Compound, Space group, Case, Functional, Remark, Surface formation energy [J m⁻²]
YGeS, P4/nmm, "(100) surface, 11.2 Å film", LDA, doubtful: it includes the strain energy of another functional's geometry, 1.4
pseudobrookite-type O₅Sc₂Ti(001) surface, -, slab thickness = 10.0 Å, MACE-MPA-0 (machine-learned potential), -, 1.0
Cs₂PtF₆ (cesium hexafluoroplatinate(IV)), P3̄m1, "(112̄0) slab, slab thickness = 12.4 Å", PET-MAD-S 1.6 (machine-learned potential), -, 0.4
BeHgS₂(100) surface, Pmn2₁, slab thickness = 3.7 Å, r²SCAN, -, 0.3
Au₄PdSc(010) surface, C2/m, slab thickness = 12.9 Å, GGA-PBEsol, -, 1.4
Ba₅Mg(100) surface, C2/m, slab thickness = 13.6 Å, HSE, doubtful: it includes the strain energy of another functional's geometry, 0.3
CaMgYZn, F-43m, "(110) surface, 10.4 Å film", r2SCAN+SOC, -, 0.8
InS₂Te(112̄0) surface, R3̄m, slab thickness = 13.2 Å, GGA-PBEsol, -, 0.4
Ga₂Pd₂YZn(112̄0) surface, P3̄m1, slab thickness = 8.5 Å, optPBE-vdW, doubtful: it includes the strain energy of another functional's geometry, 1.2
Ru₃Sc₂Si₃Ti(010) surface, Amm2, slab thickness = 17.4 Å, r2SCAN+rVV10, -, 2.6
GeMn₂(001) surface, I4/mmm, slab thickness = 12.3 Å, r²SCAN, doubtful: it includes the strain energy of another functional's geometry, 1.3
CaGe₆Ru₄(001) surface, I4̄2m, slab thickness = 9.1 Å, vdW-DF3-opt1, doubtful: it includes the strain energy of another functional's geometry, 1.8
CrH₆Sc₂(111) surface, Fm3̄m, slab thickness = 15.0 Å, HSE, -, 1.1
CaCoGe₂Ni(100) surface, I4̄m2, slab thickness = 5.9 Å, r²SCAN, doubtful, 1.4
Ag₂CdGeSe₂Te₂(110) surface, Fmm2, slab thickness = 9.2 Å, MACE-MPA-0+D3(BJ) (machine-learned potential), -, 0.6
O₅Sr₂Zn₃(010) surface, Immm, slab thickness = 6.3 Å, vdW-DF3-opt1, doubtful: it includes the strain energy of another functional's geometry, 0.9